Relaxed structures from a DFT study of these cases:
- the reaction Hf(acnac)* + Cl* + Hacnac(g) → Hf(acnac)2* + HCl(g) (acnac = 4-iminopent-2-en-2-olate) at a top Hf atom (originally bonded to 4 O and 3 Cl) on chlorinated monoclinic HfO2(-111), with 9.2 Cl per nm²
- the reaction Hf(acnac)2* + 2 Cl* → Hf vacancy + HfCl2(acnac)2(g) (acnac = 4-iminopent-2-en-2-olate) at a top Hf atom (originally bonded to 4 O and 3 Cl) on chlorinated monoclinic HfO2(-111), with 9.2 Cl per nm²
- the reaction Hf* + 4 Cl* → Hf vacancy + HfCl4(g) at a top Hf atom (originally bonded to 4 O and 3 Cl) on chlorinated monoclinic HfO2(-111), with 9.2 Cl per nm²
- the reaction Hf* + 4 Cl* + 2 Hacnac(g) → Hf vacancy + HfCl2(acnac)2(g) + 2 HCl(g) (acnac = 4-iminopent-2-en-2-olate) at a top Hf atom (originally bonded to 4 O and 3 Cl) on chlorinated monoclinic HfO2(-111), with 9.2 Cl per nm²
- a top Hf atom (originally bonded to 4 O and 3 Cl) carrying 1 acnac (the surface has 1 Cl fewer; acnac = 4-iminopent-2-en-2-olate) on chlorinated monoclinic HfO2(-111), with 9.2 Cl per nm²
- a top Hf atom (originally bonded to 4 O and 3 Cl) carrying 2 acnac (the surface has 2 Cl fewer; acnac = 4-iminopent-2-en-2-olate) on chlorinated monoclinic HfO2(-111), with 9.2 Cl per nm²

They can include metastable forms and reference structures, such as a clean host or a free molecule. Learned potentials proposed many of the starting structures, and made any amorphous part.

A slab (C10Cl22H16Hf36N2O62), relaxed in r2SCAN+rVV10 with the first 42 atoms held:
148
Lattice="11.8704 0 0 -4.9449 11.0328 0 0 0 30" pbc="T T F"
Cl 4.511 2.11 6
Cl -1.092 5.788 6.001
Cl 5.171 9.465 6
Cl -0.351 2.509 6.469
Cl 5.913 6.187 6.468
Cl 0.31 9.863 6.469
Cl 7.944 3.608 6.684
Cl 2.34 7.286 6.684
Cl -3.265 10.963 6.684
Cl 7.888 0.628 6.99
Cl 2.283 4.305 6.99
Cl -3.322 7.982 6.99
O 10.39 0.469 8.192
Hf 9.594 2.335 8.177
O 4.785 4.146 8.191
Hf 3.989 6.012 8.177
O -0.821 7.824 8.192
Hf -1.616 9.69 8.177
Hf 3.752 2.41 8.281
Hf -1.853 6.087 8.281
Hf 4.413 9.765 8.281
O 4.139 0.48 8.472
O -1.466 4.158 8.473
O 4.799 7.835 8.473
Hf 6.124 0.074 8.667
Hf 0.519 3.752 8.666
Hf 6.784 7.429 8.666
O 1.78 2.051 8.759
O 8.045 5.729 8.76
O 2.44 9.406 8.759
Hf 0.452 0.42 8.874
Hf 6.717 4.098 8.874
Hf 1.112 7.775 8.874
O 5.896 2.092 9.122
O 0.29 5.77 9.121
O 6.556 9.447 9.121
O -0.585 2.196 9.509
O 5.681 5.873 9.509
O 0.076 9.551 9.509
O 8.383 2.891 9.671
O 2.777 6.569 9.671
O -2.828 10.246 9.671
O 3.757 2.92 10.396
O -1.829 6.597 10.384
O 4.43 10.264 10.391
O 6.612 0.214 10.74
O 1.017 3.864 10.748
O 7.296 7.544 10.757
O 0.224 0.285 10.991
O 6.506 3.95 10.99
O 0.882 7.656 10.982
Hf 5.418 2.06 11.301
Hf -0.152 5.714 11.275
Hf 6.11 9.354 11.275
O 4.181 0.426 11.484
O -1.395 4.069 11.474
O 4.873 7.761 11.468
Hf -0.266 2.309 11.629
Hf 0.373 9.681 11.614
Hf 8.551 3.439 11.651
Hf 5.983 5.963 11.661
Hf 2.931 7.203 11.696
Hf -2.693 10.838 11.672
O 4.028 5.391 11.836
O -1.551 9.059 11.823
Hf 8.394 0.046 11.943
O 9.68 1.656 11.855
Hf 2.823 3.767 11.98
Hf -2.771 7.417 11.969
O 8.151 5.437 12.231
O 1.743 1.831 12.308
O 2.372 9.23 12.264
O 7.214 1.903 12.541
O 1.637 5.618 12.478
O -3.983 9.272 12.512
O 4.535 2.923 12.915
O -1.078 6.542 12.888
O 5.111 10.11 12.915
O 6.123 6.105 13.593
O -0.174 2.844 13.692
O 0.486 10.248 13.676
O 8.823 3.5 13.781
O 3.172 7.419 13.77
O -2.429 10.96 13.772
O 2.374 3.73 14.104
O -3.256 7.289 14.09
O 3.057 10.997 14.073
Hf 7.788 5.322 14.269
Hf 1.533 1.686 14.421
Hf 2.134 9.052 14.437
Hf 2.172 5.795 14.506
O 0.13 0.065 14.568
Hf 7.686 1.991 14.572
O 0.835 7.45 14.559
Hf -3.588 9.35 14.568
O 6.479 3.716 14.811
O -1.601 8.956 14.779
Hf 5.058 10.583 14.907
O 9.643 1.517 15.041
Hf -1.142 7.029 14.967
Hf 4.42 3.533 15.057
O -2.091 5.237 15.115
Hf -0.791 10.796 15.129
O 3.455 1.686 15.164
Hf -1.38 3.378 15.204
O 3.868 5.39 15.36
Cl 6.261 8.349 15.498
O 3.549 9.314 15.918
Cl 6.081 1.184 16.26
Cl 0.514 5.364 16.364
Cl 0.45 2.349 16.632
Cl 0.574 9.311 16.663
H 6.141 5.322 16.829
Cl -2.799 10.569 16.788
Cl 8.656 3.215 16.997
H 4.413 6.536 17.092
Cl -2.166 7.293 17.23
Cl 4.113 3.414 17.505
Cl 5.488 10.907 17.479
H 7.661 5.921 17.594
C 6.609 5.671 17.749
N 4.719 7.198 17.81
Hf 3.735 9.143 18
C 5.891 6.854 18.3
H 6.579 4.835 18.45
H 7.977 0.781 18.588
N 2.655 10.896 18.807
O 2.171 8.254 18.881
H -0.161 6.974 19.133
H 5.112 1.516 19.34
C 6.559 7.564 19.33
H 7.542 7.217 19.613
C 1.15 8.549 19.637
C 1.584 10.979 19.564
O 4.843 9.106 19.702
H 6.728 2.078 19.763
C 5.996 1.291 19.945
C 0.306 7.39 20.031
C 6.015 8.628 20.002
C 0.862 9.84 20.004
H 0.933 6.609 20.466
H -0.009 10.009 20.622
H -0.476 7.676 20.73
H 6.936 10.349 20.808
H 5.69 1.31 20.991
C 6.721 9.322 21.116
H 7.651 8.826 21.382
H 6.067 9.38 21.988

A slab (C10Cl22H16Hf36N2O62), relaxed in r2SCAN+rVV10 with the first 42 atoms held:
148
Lattice="11.8704 0 0 -4.9449 11.0328 0 0 0 30" pbc="T T F"
Cl 4.511 2.11 6
Cl -1.092 5.788 6.001
Cl 5.171 9.465 6
Cl -0.351 2.509 6.469
Cl 5.913 6.187 6.468
Cl 0.31 9.863 6.469
Cl 7.944 3.608 6.684
Cl 2.34 7.286 6.684
Cl -3.265 10.963 6.684
Cl 7.888 0.628 6.99
Cl 2.283 4.305 6.99
Cl -3.322 7.982 6.99
O 10.39 0.469 8.192
Hf 9.594 2.335 8.177
O 4.785 4.146 8.191
Hf 3.989 6.012 8.177
O -0.821 7.824 8.192
Hf -1.616 9.69 8.177
Hf 3.752 2.41 8.281
Hf -1.853 6.087 8.281
Hf 4.413 9.765 8.281
O 4.139 0.48 8.472
O -1.466 4.158 8.473
O 4.799 7.835 8.473
Hf 6.124 0.074 8.667
Hf 0.519 3.752 8.666
Hf 6.784 7.429 8.666
O 1.78 2.051 8.759
O 8.045 5.729 8.76
O 2.44 9.406 8.759
Hf 0.452 0.42 8.874
Hf 6.717 4.098 8.874
Hf 1.112 7.775 8.874
O 5.896 2.092 9.122
O 0.29 5.77 9.121
O 6.556 9.447 9.121
O -0.585 2.196 9.509
O 5.681 5.873 9.509
O 0.076 9.551 9.509
O 8.383 2.891 9.671
O 2.777 6.569 9.671
O -2.828 10.246 9.671
O 3.757 2.921 10.396
O -1.829 6.597 10.384
O 4.43 10.263 10.391
O 6.612 0.213 10.74
O 1.017 3.864 10.748
O 7.296 7.544 10.758
O 0.224 0.285 10.992
O 6.506 3.95 10.99
O 0.882 7.656 10.982
Hf 5.418 2.06 11.302
Hf -0.152 5.715 11.275
Hf 6.111 9.354 11.275
O 4.181 0.426 11.483
O -1.395 4.069 11.474
O 4.874 7.76 11.468
Hf -0.266 2.308 11.629
Hf 0.373 9.68 11.613
Hf 8.551 3.439 11.651
Hf 5.983 5.962 11.662
Hf 2.931 7.202 11.696
Hf -2.693 10.838 11.671
O 4.028 5.391 11.836
O -1.551 9.059 11.822
Hf 8.393 0.046 11.943
O 9.68 1.656 11.855
Hf 2.823 3.767 11.98
Hf -2.771 7.417 11.969
O 8.151 5.437 12.231
O 1.743 1.831 12.308
O 2.372 9.229 12.263
O 7.213 1.903 12.541
O 1.637 5.617 12.478
O -3.983 9.272 12.513
O 4.535 2.924 12.915
O -1.079 6.543 12.888
O 5.111 10.11 12.915
O 6.123 6.101 13.595
O -0.174 2.842 13.691
O 0.487 10.249 13.675
O 8.822 3.5 13.781
O 3.173 7.418 13.77
O -2.429 10.961 13.772
O 2.373 3.73 14.105
O -3.258 7.288 14.089
O 3.057 10.996 14.072
Hf 7.79 5.322 14.269
Hf 1.534 1.686 14.421
Hf 2.133 9.051 14.434
Hf 2.172 5.794 14.507
O 0.13 0.066 14.57
Hf 7.685 1.991 14.572
O 0.834 7.45 14.551
Hf -3.589 9.349 14.569
O 6.478 3.712 14.811
O -1.602 8.957 14.775
Hf 5.059 10.582 14.906
O 9.643 1.516 15.039
Hf -1.14 7.029 14.966
Hf 4.421 3.533 15.057
O -2.084 5.235 15.111
Hf -0.791 10.795 15.127
O 3.458 1.686 15.163
Hf -1.381 3.376 15.202
O 3.868 5.39 15.361
Cl 6.26 8.351 15.5
O 3.547 9.311 15.917
Cl 6.086 1.175 16.263
Cl 0.521 5.375 16.372
Cl 0.449 2.353 16.632
Cl 0.568 9.304 16.66
H 6.17 5.355 16.791
Cl -2.8 10.571 16.787
Cl 8.654 3.215 16.992
H 4.414 6.531 17.085
Cl -2.179 7.294 17.223
Cl 4.118 3.409 17.505
Cl 5.473 10.911 17.484
H 7.671 5.889 17.636
C 6.608 5.664 17.741
N 4.72 7.191 17.804
Hf 3.732 9.132 17.995
C 5.893 6.848 18.294
H 6.519 4.808 18.413
H 7.946 0.753 18.619
N 2.632 10.86 18.825
O 2.171 8.214 18.857
H -0.169 6.927 19.093
H 5.129 1.488 19.307
C 6.558 7.556 19.326
H 7.541 7.21 19.61
C 1.148 8.488 19.617
C 1.559 10.922 19.581
O 4.838 9.093 19.701
H 6.71 2.008 19.884
C 5.957 1.225 19.975
C 0.315 7.315 19.994
C 6.009 8.615 20.003
C 0.848 9.771 20.005
H 0.951 6.523 20.391
H -0.024 9.922 20.626
H -0.455 7.578 20.717
H 6.887 10.341 20.849
H 5.565 1.21 20.991
C 6.707 9.299 21.128
H 7.653 8.822 21.371
H 6.061 9.311 22.008

A slab (C10Cl22H16Hf36N2O62), relaxed in r2SCAN+rVV10 with the first 42 atoms held:
148
Lattice="11.8704 0 0 -4.9449 11.0328 0 0 0 30" pbc="T T F"
Cl 4.511 2.11 6
Cl -1.092 5.788 6.001
Cl 5.171 9.465 6
Cl -0.351 2.509 6.469
Cl 5.913 6.187 6.468
Cl 0.31 9.863 6.469
Cl 7.944 3.608 6.684
Cl 2.34 7.286 6.684
Cl -3.265 10.963 6.684
Cl 7.888 0.628 6.99
Cl 2.283 4.305 6.99
Cl -3.322 7.982 6.99
O 10.39 0.469 8.192
Hf 9.594 2.335 8.177
O 4.785 4.146 8.191
Hf 3.989 6.012 8.177
O -0.821 7.824 8.192
Hf -1.616 9.69 8.177
Hf 3.752 2.41 8.281
Hf -1.853 6.087 8.281
Hf 4.413 9.765 8.281
O 4.139 0.48 8.472
O -1.466 4.158 8.473
O 4.799 7.835 8.473
Hf 6.124 0.074 8.667
Hf 0.519 3.752 8.666
Hf 6.784 7.429 8.666
O 1.78 2.051 8.759
O 8.045 5.729 8.76
O 2.44 9.406 8.759
Hf 0.452 0.42 8.874
Hf 6.717 4.098 8.874
Hf 1.112 7.775 8.874
O 5.896 2.092 9.122
O 0.29 5.77 9.121
O 6.556 9.447 9.121
O -0.585 2.196 9.509
O 5.681 5.873 9.509
O 0.076 9.551 9.509
O 8.383 2.891 9.671
O 2.777 6.569 9.671
O -2.828 10.246 9.671
O 3.747 2.926 10.381
O -1.839 6.59 10.403
O 4.452 10.246 10.353
O 6.601 0.199 10.721
O 1.009 3.869 10.755
O 7.301 7.54 10.759
O 0.234 0.288 10.997
O 6.497 3.966 10.976
O 0.875 7.646 10.982
Hf 5.414 2.057 11.263
Hf -0.165 5.726 11.292
Hf 6.137 9.34 11.252
O 4.188 0.422 11.483
O -1.389 4.071 11.511
O 4.884 7.753 11.477
Hf 0.371 9.662 11.62
Hf -0.27 2.309 11.662
Hf 8.541 3.484 11.671
Hf 5.994 5.956 11.674
Hf 2.937 7.19 11.689
Hf -2.684 10.831 11.682
Hf 8.389 0.059 11.848
O 4.024 5.377 11.816
O -1.552 9.053 11.827
O 9.677 1.666 11.874
Hf 2.8 3.779 11.953
Hf -2.784 7.393 12.012
O 2.395 9.2 12.237
O 1.758 1.839 12.318
O 8.116 5.454 12.27
O 7.206 1.94 12.443
O 1.627 5.619 12.506
O -3.98 9.266 12.527
O 4.529 2.925 12.886
O -1.091 6.557 12.912
O 5.134 10.121 12.851
O 6.024 6.025 13.629
O -0.165 2.79 13.749
O 0.508 10.243 13.671
O 8.803 3.479 13.838
O 3.22 7.357 13.779
O -2.387 10.956 13.79
O 8 0.007 13.886
O 2.447 3.778 14.1
O 8.523 7.303 14.147
Hf 1.54 1.667 14.428
Hf 7.687 5.322 14.421
Hf 2.206 9.062 14.431
O 0.175 0.096 14.523
Hf 7.659 1.928 14.467
Hf 2.191 5.834 14.536
O 0.865 7.399 14.604
Hf -3.577 9.352 14.587
O 6.436 3.562 14.744
O -1.594 8.932 14.781
Hf 5.042 10.612 14.779
Hf 4.422 3.479 14.932
Hf -1.141 7.002 15.019
O -2.135 5.24 15.095
Hf -0.734 10.749 15.148
O 9.536 1.502 15.238
O 3.549 1.679 15.17
Hf -1.423 3.378 15.29
O 3.685 9.436 15.624
O 3.805 5.309 15.706
Cl 6.356 8.724 15.962
Cl 6.325 1.021 16.305
Cl 0.442 5.196 16.262
Cl 0.516 2.21 16.666
Cl 0.61 9.243 16.659
Cl 6.88 5.644 16.805
Cl -2.694 10.566 16.822
Cl -1.991 7.25 17.319
Cl 4.491 3.184 17.484
Cl 9.346 3.377 17.472
O 3.154 7.341 17.551
Hf 4.413 5.776 17.753
H 3.024 9.857 17.842
H 7.805 8.838 18.532
H 2.27 4.081 18.61
C 2.587 7.912 18.589
N 2.529 5.06 18.689
O 5.426 7.352 18.657
C 2.88 9.357 18.797
H -0.465 5.434 19.21
H 6.384 9.638 19.197
C 1.622 5.785 19.301
H 3.826 9.413 19.344
C 1.786 7.188 19.439
C 6.439 7.518 19.441
C 7.112 8.847 19.379
H 2.105 9.848 19.382
N 5.216 4.943 19.636
C 0.383 5.151 19.843
H 4.879 4.018 19.874
H 0.454 4.064 19.863
H 1.182 7.716 20.163
C 6.89 6.523 20.284
H 7.685 9.056 20.28
C 6.249 5.278 20.383
H 0.171 5.522 20.847
H 7.584 3.708 20.857
H 7.743 6.721 20.916
C 6.795 4.277 21.357
H 6.028 3.573 21.681
H 7.234 4.759 22.229

A slab (C10Cl22H16Hf36N2O62), relaxed in r2SCAN+rVV10 with the first 42 atoms held:
148
Lattice="11.8704 0 0 -4.9449 11.0328 0 0 0 30" pbc="T T F"
Cl 4.511 2.11 6
Cl -1.092 5.788 6.001
Cl 5.171 9.465 6
Cl -0.351 2.509 6.469
Cl 5.913 6.187 6.468
Cl 0.31 9.863 6.469
Cl 7.944 3.608 6.684
Cl 2.34 7.286 6.684
Cl -3.265 10.963 6.684
Cl 7.888 0.628 6.99
Cl 2.283 4.305 6.99
Cl -3.322 7.982 6.99
O 10.39 0.469 8.192
Hf 9.594 2.335 8.177
O 4.785 4.146 8.191
Hf 3.989 6.012 8.177
O -0.821 7.824 8.192
Hf -1.616 9.69 8.177
Hf 3.752 2.41 8.281
Hf -1.853 6.087 8.281
Hf 4.413 9.765 8.281
O 4.139 0.48 8.472
O -1.466 4.158 8.473
O 4.799 7.835 8.473
Hf 6.124 0.074 8.667
Hf 0.519 3.752 8.666
Hf 6.784 7.429 8.666
O 1.78 2.051 8.759
O 8.045 5.729 8.76
O 2.44 9.406 8.759
Hf 0.452 0.42 8.874
Hf 6.717 4.098 8.874
Hf 1.112 7.775 8.874
O 5.896 2.092 9.122
O 0.29 5.77 9.121
O 6.556 9.447 9.121
O -0.585 2.196 9.509
O 5.681 5.873 9.509
O 0.076 9.551 9.509
O 8.383 2.891 9.671
O 2.777 6.569 9.671
O -2.828 10.246 9.671
O 3.743 2.919 10.414
O -1.81 6.588 10.368
O 4.426 10.277 10.367
O 6.586 0.215 10.74
O 7.288 7.556 10.726
O 1.039 3.864 10.76
O 0.223 0.285 10.988
O 6.483 3.95 10.987
O 0.882 7.644 10.983
Hf -0.102 5.689 11.239
Hf 6.101 9.351 11.245
Hf 5.406 2.06 11.291
O 4.864 7.762 11.433
O 4.174 0.399 11.504
O -1.377 4.074 11.465
Hf -0.276 2.306 11.647
Hf 0.347 9.662 11.628
Hf 8.54 3.499 11.671
Hf 5.992 5.962 11.672
Hf 2.934 7.191 11.708
Hf -2.702 10.814 11.685
O 4.04 5.379 11.849
Hf 8.364 0.085 11.888
O 9.68 1.668 11.875
Hf -2.842 7.371 11.915
O -1.567 9.023 11.869
Hf 2.821 3.769 12.034
O 8.139 5.458 12.195
O 1.745 1.796 12.341
O 2.349 9.239 12.26
O 7.224 1.95 12.499
O 1.652 5.625 12.541
O -4.017 9.271 12.504
O -1.07 6.517 12.824
O 4.501 2.853 12.926
O 5.088 10.109 12.87
O 6.207 6.316 13.565
O -0.188 2.844 13.701
O 0.429 10.16 13.75
O 8.852 3.558 13.816
O 3.22 7.468 13.768
O -2.391 10.864 13.82
O 7.978 0.012 13.97
O -3.214 7.341 14.035
O 2.347 3.695 14.174
Hf 1.525 1.68 14.434
Hf 2.157 9.061 14.421
O 0.152 0.071 14.521
Hf 7.731 2.007 14.53
Hf 7.659 5.39 14.498
Hf 2.323 5.823 14.612
O 0.851 7.484 14.556
Hf -3.591 9.319 14.566
O 6.479 3.661 14.697
Hf -1.103 6.971 14.725
Hf 5.068 10.621 14.778
O 9.677 1.509 15.047
Hf 4.467 3.421 15.038
O 4.137 5.296 14.971
O -1.64 8.848 15.134
Hf -1.4 3.437 15.204
O -2.148 5.331 15.202
Hf -0.818 10.733 15.223
O 3.404 1.601 15.251
Cl 6.239 8.621 15.771
O 3.557 9.596 15.878
Cl 6.063 1.179 16.184
Cl 0.339 5.236 16.211
Cl 0.363 2.241 16.656
Cl 7.22 5.985 16.796
Cl 2.845 6.908 16.939
Cl 0.635 9.3 16.888
Cl -2.841 10.502 16.902
Cl 8.692 3.111 16.995
Cl 4.206 3.553 17.484
Hf 3.364 9.247 17.907
O 4.971 10.514 18.076
H 6.394 0.12 18.644
H 0.435 0.451 18.586
H 5.792 8.13 18.655
N 7.397 0.017 18.75
N 4.826 8.021 18.951
C 10.243 0.259 19.082
H 5.781 5.237 19.218
O 2.225 8.449 19.443
C 11.681 0.271 19.458
C 7.929 0.986 19.453
H 6.065 2.062 19.556
C 9.314 1.016 19.748
C 4.655 6.945 19.698
H 7.518 3.051 19.772
H 6.767 6.555 19.847
H 0.264 6.677 19.825
H 7.004 10.313 19.838
C 7.065 2.083 19.99
C 5.814 6.04 19.963
C 2.254 7.325 20.082
H 0.022 1.014 20.224
C 3.402 6.576 20.228
H 9.664 1.736 20.475
C 0.948 6.884 20.653
H 3.347 5.655 20.79
H 5.749 5.591 20.954
H 6.987 1.991 21.077
H 0.506 7.694 21.236
H 1.044 5.992 21.268

A slab (C10Cl22H16Hf36N2O62), relaxed in r2SCAN+rVV10 with the first 42 atoms held:
148
Lattice="11.8704 0 0 -4.9449 11.0328 0 0 0 30" pbc="T T F"
Cl 4.511 2.11 6
Cl -1.092 5.788 6.001
Cl 5.171 9.465 6
Cl -0.351 2.509 6.469
Cl 5.913 6.187 6.468
Cl 0.31 9.863 6.469
Cl 7.944 3.608 6.684
Cl 2.34 7.286 6.684
Cl -3.265 10.963 6.684
Cl 7.888 0.628 6.99
Cl 2.283 4.305 6.99
Cl -3.322 7.982 6.99
O 10.39 0.469 8.192
Hf 9.594 2.335 8.177
O 4.785 4.146 8.191
Hf 3.989 6.012 8.177
O -0.821 7.824 8.192
Hf -1.616 9.69 8.177
Hf 3.752 2.41 8.281
Hf -1.853 6.087 8.281
Hf 4.413 9.765 8.281
O 4.139 0.48 8.472
O -1.466 4.158 8.473
O 4.799 7.835 8.473
Hf 6.124 0.074 8.667
Hf 0.519 3.752 8.666
Hf 6.784 7.429 8.666
O 1.78 2.051 8.759
O 8.045 5.729 8.76
O 2.44 9.406 8.759
Hf 0.452 0.42 8.874
Hf 6.717 4.098 8.874
Hf 1.112 7.775 8.874
O 5.896 2.092 9.122
O 0.29 5.77 9.121
O 6.556 9.447 9.121
O -0.585 2.196 9.509
O 5.681 5.873 9.509
O 0.076 9.551 9.509
O 8.383 2.891 9.671
O 2.777 6.569 9.671
O -2.828 10.246 9.671
O 3.768 2.907 10.347
O -1.876 6.584 10.415
O 4.451 10.287 10.418
O 6.629 0.182 10.732
O 0.99 3.865 10.729
O 7.284 7.551 10.769
O 0.228 0.275 10.999
O 6.495 3.97 10.968
O 0.886 7.649 10.987
Hf 5.479 1.998 11.224
Hf -0.199 5.711 11.275
Hf 6.1 9.383 11.32
O 4.852 7.764 11.414
O 4.216 0.405 11.505
O -1.418 4.086 11.535
Hf -0.274 2.299 11.638
Hf 5.987 5.967 11.557
Hf 0.389 9.647 11.632
Hf 8.511 3.477 11.746
Hf 2.923 7.184 11.692
Hf -2.679 10.821 11.673
O 4.051 5.374 11.809
O -1.559 9.043 11.81
O 9.678 1.686 11.872
Hf 2.789 3.768 11.889
Hf 8.412 0.086 11.983
Hf -2.795 7.421 12.039
O 1.787 1.822 12.265
O 2.455 9.206 12.256
O 7.942 5.503 12.376
O 7.236 1.932 12.461
O 1.589 5.589 12.461
O -3.96 9.288 12.569
O 4.515 2.892 12.764
O -1.077 6.578 12.91
O 5.164 10.155 12.985
O -0.153 2.713 13.652
O 0.489 9.963 13.656
O 3.06 7.274 13.758
O -2.332 10.983 13.795
O 8.825 3.545 13.887
O 2.54 3.732 14.008
Cl 5.734 6.647 13.962
O 8.032 0.006 14.094
O -3.24 7.34 14.177
Hf 1.515 1.694 14.401
Hf 2.204 9.012 14.396
Hf 1.933 5.695 14.514
O 6.455 3.787 14.636
Hf 7.8 5.352 14.583
O 0.216 0.111 14.654
O 5.618 1.344 14.705
Hf 7.593 1.968 14.683
Hf 4.542 3.123 14.714
Hf -3.452 9.363 14.662
O 0.137 5.097 15.022
Hf -1.061 6.935 15.026
O 0.95 7.496 15.018
O -1.483 8.931 14.961
Hf 5.124 10.725 15.007
Hf -0.7 10.895 15.103
O 9.666 1.613 15.222
Hf -1.282 3.532 15.205
O 3.31 1.713 15.441
O -2.258 5.306 15.373
O 3.686 9.3 15.801
Cl 6.53 8.736 16.085
Cl 3.728 5.12 16.23
Cl 0.72 2.626 16.574
Cl 0.962 9.972 16.8
Cl 7.133 5.657 16.92
Cl -2.602 10.512 16.898
Cl 7.2 1.994 17.086
N 9.845 3.589 17.321
H 9.287 4.443 17.39
O 4.932 10.952 17.392
Cl -1.128 7.103 17.492
Hf 3.429 9.468 17.813
H 1.328 7.554 17.859
N 2.298 7.607 18.179
C 10.645 0.493 18.35
H 0.78 5.523 18.382
H 6.995 9.815 18.441
C 9.861 2.983 18.463
O 4.8 8.33 18.648
C 10.584 1.774 18.783
H 2.098 4.46 18.945
C 2.625 6.53 18.867
C 1.623 5.435 19.065
C 6.617 10.597 19.093
H 7.051 7.187 19.214
C 4.934 7.221 19.331
H 8.847 4.632 19.41
H 0.53 0.116 19.514
C 3.899 6.338 19.457
C 9.155 3.609 19.628
H -0.714 1.91 19.698
Cl 2.713 10.644 19.75
H 8.27 3.004 19.846
H 6.071 10.114 19.908
H 4.07 5.42 20
C 6.268 7.022 19.957
H 1.238 5.488 20.088
H 6.366 6.023 20.376
H 9.783 3.59 20.52
H 6.406 7.76 20.752

A slab (C10Cl22H16Hf36N2O62), relaxed in r2SCAN+rVV10 with the first 42 atoms held:
148
Lattice="11.8704 0 0 -4.9449 11.0328 0 0 0 30" pbc="T T F"
Cl 4.511 2.11 6
Cl -1.092 5.788 6.001
Cl 5.171 9.465 6
Cl -0.351 2.509 6.469
Cl 5.913 6.187 6.468
Cl 0.31 9.863 6.469
Cl 7.944 3.608 6.684
Cl 2.34 7.286 6.684
Cl -3.265 10.963 6.684
Cl 7.888 0.628 6.99
Cl 2.283 4.305 6.99
Cl -3.322 7.982 6.99
O 10.39 0.469 8.192
Hf 9.594 2.335 8.177
O 4.785 4.146 8.191
Hf 3.989 6.012 8.177
O -0.821 7.824 8.192
Hf -1.616 9.69 8.177
Hf 3.752 2.41 8.281
Hf -1.853 6.087 8.281
Hf 4.413 9.765 8.281
O 4.139 0.48 8.472
O -1.466 4.158 8.473
O 4.799 7.835 8.473
Hf 6.124 0.074 8.667
Hf 0.519 3.752 8.666
Hf 6.784 7.429 8.666
O 1.78 2.051 8.759
O 8.045 5.729 8.76
O 2.44 9.406 8.759
Hf 0.452 0.42 8.874
Hf 6.717 4.098 8.874
Hf 1.112 7.775 8.874
O 5.896 2.092 9.122
O 0.29 5.77 9.121
O 6.556 9.447 9.121
O -0.585 2.196 9.509
O 5.681 5.873 9.509
O 0.076 9.551 9.509
O 8.383 2.891 9.671
O 2.777 6.569 9.671
O -2.828 10.246 9.671
O 3.768 2.922 10.382
O -1.877 6.592 10.421
O 4.455 10.28 10.374
O 6.617 0.207 10.737
O 1.003 3.848 10.733
O 7.293 7.546 10.757
O 0.239 0.275 10.997
O 6.497 3.985 10.965
O 0.876 7.645 10.996
Hf 5.441 2.023 11.263
Hf -0.191 5.709 11.279
Hf 6.126 9.364 11.268
O 4.849 7.764 11.39
O 4.203 0.407 11.491
O -1.414 4.085 11.502
Hf -0.268 2.295 11.617
Hf 5.97 5.979 11.561
Hf 8.52 3.488 11.691
Hf 2.914 7.196 11.705
Hf 0.398 9.656 11.65
Hf -2.675 10.809 11.698
O 9.669 1.695 11.841
O 4.063 5.372 11.849
O -1.547 9.037 11.827
Hf 8.392 0.086 11.915
Hf 2.806 3.763 11.957
Hf -2.778 7.426 12.048
O 2.453 9.212 12.24
O 1.781 1.819 12.303
O 7.944 5.514 12.383
O 1.583 5.56 12.45
O 7.231 1.983 12.471
O -3.954 9.258 12.577
O 4.523 2.866 12.869
O -1.106 6.536 12.934
O 5.162 10.163 12.867
O -0.168 2.749 13.635
O 0.488 10.058 13.65
O 3.016 7.256 13.737
O 8.863 3.566 13.82
O -2.306 10.96 13.81
O 8 0.053 13.981
Cl 5.793 6.773 13.967
O 2.533 3.743 14.084
O -3.212 7.334 14.239
Hf 1.523 1.676 14.406
Hf 7.837 5.35 14.513
Hf 1.87 5.724 14.51
Hf 2.24 9.032 14.459
O 0.252 0.101 14.557
Hf 7.614 1.983 14.593
O 6.467 3.855 14.647
Hf -3.427 9.382 14.702
Hf 5.106 10.634 14.811
O 5.706 1.428 14.94
Hf 4.532 3.179 14.898
O 0.069 5.055 15.014
O 0.897 7.484 14.999
O -1.467 8.927 15.022
Hf -1.318 3.491 15.116
Hf -1.09 6.912 15.092
O 9.669 1.534 15.169
Hf -0.632 10.89 15.161
O 3.291 1.694 15.419
O -2.321 5.238 15.518
O 3.848 9.283 15.523
Cl 3.612 5.356 16.236
Cl 6.552 9.018 16.297
Cl 0.423 2.519 16.668
Cl 1.117 10.016 16.709
Cl 6.982 5.979 16.862
Cl -2.561 10.552 16.941
Cl 8.226 2.833 17.026
Cl 5.137 2.883 17.563
Cl -1.057 7.05 17.56
H 2.56 7.067 18.749
Hf 6.848 4.423 18.814
H -2.367 5.386 18.943
H -3.811 8.609 19.105
N 9.028 4.537 19.255
H -0.301 4.839 19.348
H 4.117 4.352 19.382
N 4.844 5.053 19.479
H 2.319 5.499 19.533
H 0.011 3.112 19.645
C 4.335 6.263 19.607
C 2.848 6.449 19.604
C 5.138 7.418 19.718
C 9.826 3.676 19.82
O 7.154 6.228 19.753
C 6.508 7.354 19.804
H 4.65 8.382 19.756
C -0.582 3.976 19.952
C 7.366 8.563 19.95
H 6.782 9.48 19.986
O 7.07 2.916 20.1
H 7.032 0.257 20.219
C 9.355 2.433 20.34
C 8.034 2.1 20.459
H 2.523 6.979 20.502
H 10.092 1.729 20.702
H 7.975 8.474 20.853
C 7.571 0.794 21.005
H -0.342 4.178 20.999
H 8.398 0.182 21.357
H 6.862 0.96 21.818
